First-principles data

At the r2SCAN+rVV10 level, Ba2IrAuN [P4/mmm] shows a λ_dip (reflectance) of 710 nm and a minimum reflectance of the dip of 37 %.
According to r²SCAN, La3NpO6Cl3 [P63/m] has a distance to the convex hull of 0.0 meV atom⁻¹, an E_coh of 6.21 eV/atom, a mass per unit volume of 6.43 g/cm³ and a formation energy per atom including spin-orbit coupling of -3.380 eV/atom.
At the r2SCAN+U+rVV10 level, NaHgMnCl₅ [#15] shows a density of states effective mass for electrons of 0.62 m_e, an effective density of states for electrons at room temperature of 1.2e+19 cm^-3, a separation between the lowest conduction band and the next one of the same spin of 0.42 eV, a mh* of 4.7 m_e, a mh* (DOS) of 5.6 m_e and a valence band effective density of states Nv at room temperature of 3.4e+20 cm^-3.
At the r²SCAN level, NaPb₂ScO₆ [#146] shows an electric field gradient Vzz at Na of 0.79 ×10²¹ V/m², a quadrupole asymmetry parameter for sodium of 0.00, a magnitude of the Na quadrupole coupling constant of 1.97 MHz, a highest-frequency Na NQR line of 0.987 MHz, an electric field gradient Vzz at Sc of 1.95 ×10²¹ V/m² and a quadrupole asymmetry parameter for scandium of 0.00.
According to r2SCAN+rVV10, AgGa₂AsSe₂ [#119] has an electric field gradient Vzz at As of 0.25 ×10²¹ V/m², a quadrupole asymmetry parameter for arsenic of 0.00, a magnitude of the As quadrupole coupling constant of 1.91 MHz, a highest-frequency As NQR line of 0.954 MHz, an electric field gradient Vzz at Se of -23.7 ×10²¹ V/m² and a quadrupole asymmetry parameter for selenium of 0.55.
According to r2SCAN+rVV10, InBi₃ [#21] has a ρ × λ (worst axis) of 11.7 ×10⁻¹⁶ Ω m².
At the r²SCAN level, MnPd₅P [#123] shows an average QTAIM charge of Mn of 0.97 e, an average QTAIM charge of Pd of -0.21 e and an average QTAIM charge of P of 0.08 e.
According to r2SCAN+rVV10, AgSn₄Se₆ [#8] has a volume per atom of 25.8 Å³/atom.